Simulation summary

formula, space group, method, ΔE_f [eV per atom]
rhombohedral CaGeF6, R-3, DFT (r2SCAN), -3.30
orthorhombic InAsSe3, Cmc21, HSE06+D3, -0.38